First-principles data

According to DFT (r2SCAN), the (100) face of orthorhombic La4AlSi3 (#25) (top layer La2AlSi, then La2Si2 and, on the other side, top layer La2Si2, then La2AlSi) has a γ_avg of 0.93 J m⁻² and an isotropic part of the mean tensile surface stress of 1.8 N/m. According to DFT (r2SCAN), the (101) surface of YSc2InO (P4/mmm) (ending in YSc over ScInO and, on the other side, ending in ScInO over YSc) has a γ_avg of 1.39 J m⁻² and an isotropic part of the mean tensile surface stress of 1.6 N/m. According to DFT (r2SCAN), the (10-11) face of hexagonal MnBe2 (#194) (top layer a half layer of Mn, then 2 Be and, on the other side, top layer a half layer of Mn, then MnBe) has a γ_avg of 2.75 J m⁻² and an isotropic part of the mean tensile surface stress of 0.5 N/m. At the r2SCAN+rVV10 level, the (110) face of cubic ordered Mg0.25Hg0.75Te (#215) (top layer Hg2Te2, then MgHgTe2 and, on the other side, top layer MgHgTe2, then Hg2Te2) shows a γ_avg of 0.30 J m⁻² and an isotropic part of the mean tensile surface stress of 0.3 N/m. At the DFT (r2SCAN) level, the (110) face of orthorhombic In2AlN3 (#36) (top layer InAlN, then N and, on the other side, top layer N, then In) shows a γ_avg of 1.77 J m⁻² and an isotropic part of the mean tensile surface stress of -0.2 N/m. At the r2SCAN+rVV10 level, the (10-11) face of rhombohedral potassium hexachlorocadmate (#167) (top layer K, then Cl and, on the other side, top layer Cl, then 2 K) shows a γ_avg of 0.33 J m⁻², a position of filled surface states above the valence band edge of 0.28 eV and an isotropic part of the mean tensile surface stress of 0.1 N/m. At the DFT (r2SCAN) level, the (001) surface of RuSi2 (Cmce) (ending in 2 Si over 2 Ru and, on the other side, ending in Ru over 2 Si) shows a γ_avg of 2.01 J m⁻² and an isotropic part of the mean tensile surface stress of 1.2 N/m. At the DFT (r2SCAN) level, the (111) face of CsCl-type LiHg (#221) (top layer Hg, then Li and, on the other side, top layer Li, then Hg) shows a γ_avg of 0.68 J m⁻² and an isotropic part of the mean tensile surface stress of 0.2 N/m. According to r2SCAN+rVV10, the (210) face of cubic ordered CdTe0.875Se0.125 (#216) (top layer Cd (out of 3 Cd), then Cd and, on the other side, top layer 2 Cd (out of 3 Cd), then Te3Se) has a γ_avg of 0.57 J m⁻², a position of filled surface states above the valence band edge of 0.44 eV and an isotropic part of the mean tensile surface stress of 0.2 N/m. According to r2SCAN+rVV10, the (001) face of tetragonal ordered SrSe0.5S0.5 (#123) (top layer SrSe, then SrS and, on the other side, top layer SrS, then SrSe) has a γ_avg of 0.53 J m⁻², a position of filled surface states above the valence band edge of 0.18 eV and an isotropic part of the mean tensile surface stress of 0.8 N/m. At the r2SCAN+rVV10 level, the (041) face of orthorhombic TaNiS5 (#63) (top layer S, then S, NiS (out of NiS2), TaS, S and S and, on the other side, top layer S, then S (out of NiS2), TaS and S) shows a γ_avg of 0.33 J m⁻² and an isotropic part of the mean tensile surface stress of 0.2 N/m. According to DFT (r2SCAN), the (100) face of L21 Ni2ZrAl (top layer 2 Ni, then ZrAl and, on the other side, top layer ZrAl, then 2 Ni) has a γ_avg of 2.29 J m⁻² and an isotropic part of the mean tensile surface stress of 2.7 N/m.